| formula | symmetry | case | method | remark | E_f [eV/atom] | lab value |
|---|---|---|---|---|---|---|
| tetragonal MgCu₂SiS₄ | I4̄2m, #121 | - | r2SCAN | - | -0.87 | - |
| hexagonal BaAu₂Sn | P6₃/mmc, #194 | - | vdW-DF-cx | doubtful: it includes the strain energy of another functional's geometry | -0.58 | - |
| K2Rh2SeS3 | Cm | - | RPA@r²SCAN | - | -0.92 | - |
| monoclinic PbAtI | Cm, #8 | - | r2SCAN | doubtful: it includes the strain energy of another functional's geometry | -0.91 | - |
| monoclinic InAl₃P₂As₂ | Cm, #8 | - | PET-MAD-S 1.6 (machine-learned potential) | - | -0.59 | - |
| InAl2GaAs2Sb2 | Cm | - | PBEsol+D3(BJ) | doubtful: it includes the strain energy of another functional's geometry | -0.11 | - |
| Ag2GeSiS4 | Pmn21 | - | LAK | doubtful: it includes the strain energy of another functional's geometry | -0.46 | - |
| monoclinic Sc₂CrC₂ | C2/m, #12 | - | r2SCAN | - | -0.46 | - |
| LaTaGe | P4/nmm | - | HSE06 | doubtful: it includes the strain energy of another functional's geometry | -0.62 | - |
| monoclinic In₄Se₃S | Pm, #6 | atomically thin sheet, 1L nanosheet | rVV10 | - | -0.44 | - |
| orthorhombic Hf₂AlSi₂ | Immm, #71 | - | LDA | doubtful: it includes the strain energy of another functional's geometry | -0.70 | - |
| HfNi6Ge6 | P6/mmm | - | vdW-DF-cx | doubtful: it includes the strain energy of another functional's geometry | -0.35 | - |
| monoclinic ZrTiNbN₃ | C2/c, #15 | - | r2SCAN | - | -1.65 | - |
| α-yttrium dicarbide | - | - | MACE-MPA-0 (machine-learned potential) | - | -0.29 | formation enthalpy = -26 kcal/mol, or -0.376 eV/atom (298.15 K) |
| monoclinic Pt₄SSe₄Te₃ | Pm, #6 | atomically thin sheet, 1L nanosheet | r²SCAN+D3(BJ) | - | -0.35 | - |
| monoclinic Au₄ZnHgGe₂S₈ | Pm, #6 | - | rMS-RPBEl | doubtful: it includes the strain energy of another functional's geometry | -0.07 | - |
| tetragonal Ta₂AuAl | P4/mmm, #123 | - | r²SCAN+rVV10 | doubtful: it includes the strain energy of another functional's geometry | -0.20 | - |
| tetragonal cesium pentafluoroaluminate | P4/mmm, #123 | - | PBEsol | - | -3.26 | - |
| monoclinic BiSbSeTe₂ | Cm, #8 | - | vdW-DF | doubtful: it includes the strain energy of another functional's geometry | -0.20 | - |
| tetragonal Y₃AgZn₂ | P4/mmm, #123 | - | r²SCAN+D3(BJ)-ATM | - | -0.38 | - |
| triclinic MnS₅F | P1, #1 | - | r²SCAN+rVV10 | doubtful: this method may have relaxed the cell to another structure than the given one | -0.65 | - |
| tetragonal Zn₂SnSiAs₄ | I4̄2m, #121 | - | optB88-vdW | doubtful: it includes the strain energy of another functional's geometry | -0.15 | - |
| tetragonal Pt₈Ag | I4/mmm, #139 | - | PET-OMAD-S (machine-learned potential) | - | 0.06 | - |
| orthorhombic Zr₂Pt₃Si₄ | Cmce, #64 | - | SevenNet-l3i5 (machine-learned potential) | - | -0.91 | - |
| CuAgIn2Sn2Se8 | Imm2 | - | PBEsol | - | -0.37 | - |
| tetragonal Ti₅AlPb₂ | I4/mcm, #140 | - | optPBE-vdW | doubtful: it includes the strain energy of another functional's geometry | -0.15 | - |
| monoclinic PVS₄ | C2/m, #12 | - | rVV10 | - | -0.59 | - |
| tetragonal Nb₂VSi₂ | P4/mbm, #127 | - | rev-vdW-DF2 | doubtful: it includes the strain energy of another functional's geometry | -0.58 | - |
| triclinic Bi₃Sb₃S₂Te₇ | P1, #1 | atomically thin sheet, 1L nanosheet | r²SCAN+D3(BJ) | - | -0.15 | - |
| hexagonal Zr₂TiN | P6₃/mmc, #194 | - | r2SCAN | - | -0.93 | - |
| TiNbSi | P-62m | - | r2SCAN | - | -0.73 | - |
| tetragonal Na₅AsO₄Te | P4/nmm, #129 | - | HSE06 | - | -1.55 | - |